{"formula": "zinc-blende GeSi", "sg": "F-43m", "case": "interstitial Zn", "xc": "DD-RSH-CAM", "remark": "a lower state may be missing; a charge may not be stable; this method missed its lab check", "(+2/+1) CTL above the VBM [eV]": 0.18, "(+2/+1) CTL below the CBM [eV]": 0.83}
{"formula": "monoclinic ZrO2", "sg": "#14", "case": "Nb incorporated on the Zr sublattice (NbZr), ground-state configuration in each charge state", "xc": "DD-r²SCAN", "remark": "not checked against measurements", "(0/-1) CTL above the VBM [eV]": 4.81, "pressure coefficient of the energy separation from the VBM up to the (0/-1) level [meV/GPa]": 27, "pressure coefficient of the energy separation from the (0/-1) level up to the CBM [meV/GPa]": -25}
{"formula": "Fe_W–H_ad complex in free-standing monolayer 2H-WSe2", "xc": "HSE06", "remark": "the same atoms are lower as another defect; such values missed their lab check", "(+1/0) CTL above the VBM [eV]": 0.39, "(+1/0) CTL below the CBM [eV]": 1.68, "charge-state transition energy E(+1/0) on the absolute vacuum scale [eV]": -5.08, "(0/-1) CTL above the VBM [eV]": 1.19, "(0/-1) CTL below the CBM [eV]": 0.88, "charge-state transition energy E(0/-1) on the absolute vacuum scale [eV]": -4.28}
{"formula": "trigonal Te", "sg": "#152", "case": "Cr interstitial (Cr_i)", "xc": "DD-RSH-CAM", "remark": "an unsure finite-size correction; a lower state may be missing; spin-orbit coupling matters here, and is left out; less sure for a partly filled d or f shell; a charge may not be stable; this method missed its lab check", "(+2/+1) CTL above the VBM [eV]": 0.15, "(+2/+1) CTL below the CBM [eV]": 0.29}
{"formula": "rhombohedral GaInZnO4", "sg": "#160", "case": "Sb incorporated on the Zn sublattice (SbZn)", "xc": "r²SCAN with HSE06 band edges + a hydrogenic model with r²SCAN's band mass", "remark": "the host's gap may be too narrow", "(+1/0) CTL above the VBM [eV]": 3.00, "(+1/0) CTL below the CBM [eV]": 0.03}
{"formula": "interstitial O in amorphous In-Ga-Zn-O with an In:Ga:Zn atomic ratio of 1:4:1", "case": "site relaxing to a peroxide at q = 0, first O: d(O–Ga) = 1.92, 1.95 Å, second O: d(O–Ga) = 2.03 Å, d(O–Zn) = 2.06 Å", "xc": "HSE06", "remark": "a learned potential made the glass; not checked against measurements, and a related check on crystals missed; one site in one model", "(0/-2) CTL above the VBM [eV]": 2.05}
{"formula": "trigonal YOF", "case": "Ru interstitial (Ru_i)", "xc": "DD-RSH-CAM", "remark": "a lower state may be missing; less sure for a partly filled d or f shell; an unsure finite-size correction; the carriers may be the host's own; a charge may not be stable; the host's gap may be too wide; this method missed its lab check", "(+5/+4) CTL above the VBM [eV]": 1.44, "(+5/+4) CTL below the CBM [eV]": 7.08}
{"formula": "InP", "case": "P monovacancy (VP), ground-state configuration in each charge state", "xc": "r²SCAN", "remark": "one charge would lose its carrier to a band", "(+3/+1) CTL above the VBM [eV]": -0.05, "pressure coefficient of the energy separation from the VBM up to the (+3/+1) level [meV/GPa]": -116, "pressure coefficient of the energy separation from the (+3/+1) level up to the CBM [meV/GPa]": 202}
{"formula": "zinc-blende AlAs", "sg": "F-43m", "case": "Fe on Al's site", "xc": "HSE06", "remark": "less sure for a partly filled d or f shell; this method missed its lab check", "(0/-1) CTL above the VBM [eV]": 0.84, "(0/-1) CTL below the CBM [eV]": 1.25}
{"formula": "fluorite CaF2", "case": "Si incorporated on the Ca sublattice (SiCa)", "xc": "HSE06", "remark": "a charge may not be stable; the host's gap may be too narrow", "(-3/-4) CTL above the VBM [eV]": 9.31, "(-3/-4) CTL below the CBM [eV]": 0.13}
{"formula": "YAl3N4", "sg": "Cm", "case": "interstitial Mg, an ordered alloy", "xc": "r²SCAN with HSE06 band edges", "remark": "a lower state may be missing; the host's gap may be too narrow", "(+2/0) CTL above the VBM [eV]": 3.12, "(+2/0) CTL below the CBM [eV]": 0.59}
{"formula": "an adatom of O on free-standing monolayer GaS", "xc": "r²SCAN+rVV10 + spin-orbit coupling", "remark": "the same atoms are lower as another defect; such values missed their lab check", "(0/-1) CTL above the VBM [eV]": 3.03, "(0/-1) CTL below the CBM [eV]": -0.23, "charge-state transition energy E(0/-1) on the absolute vacuum scale [eV]": -3.46, "(-1/-2) CTL above the VBM [eV]": 3.44, "(-1/-2) CTL below the CBM [eV]": -0.64, "charge-state transition energy E(-1/-2) on the absolute vacuum scale [eV]": -3.05}
{"formula": "N_i (intralayer) in free-standing monolayer 2H-MoS2", "xc": "r²SCAN+rVV10 + spin-orbit coupling", "remark": "the same atoms are lower as another defect; such values missed their lab check", "(+1/0) CTL above the VBM [eV]": 0.00, "(+1/0) CTL below the CBM [eV]": 1.73, "charge-state transition energy E(+1/0) on the absolute vacuum scale [eV]": -6.13, "(0/-1) CTL above the VBM [eV]": 1.37, "(0/-1) CTL below the CBM [eV]": 0.36, "charge-state transition energy E(0/-1) on the absolute vacuum scale [eV]": -4.76}
{"formula": "N-for-Te substitution in a freestanding monolayer of GaTe", "xc": "r²SCAN+rVV10", "remark": "such values missed their lab check", "(+1/0) CTL above the VBM [eV]": -0.17, "(+1/0) CTL below the CBM [eV]": 2.02, "charge-state transition energy E(+1/0) on the absolute vacuum scale [eV]": -5.71, "(0/-1) CTL above the VBM [eV]": 0.74, "(0/-1) CTL below the CBM [eV]": 1.11, "charge-state transition energy E(0/-1) on the absolute vacuum scale [eV]": -4.80}
{"formula": "cubic In4AsP3", "sg": "#215", "case": "C interstitial (C_i), ordered alloy", "xc": "HSE06", "remark": "a lower state may be missing; this method missed its lab check", "(+1/0) CTL above the VBM [eV]": 0.54, "(+1/0) CTL below the CBM [eV]": 0.60}
{"formula": "orthorhombic GeAsSe", "sg": "#52", "case": "O incorporated on the Se sublattice (OSe)", "xc": "r²SCAN+rVV10 with HSE06 band edges", "remark": "a charge may not be stable", "(0/-2) CTL above the VBM [eV]": 2.17, "(0/-2) CTL below the CBM [eV]": 0.10}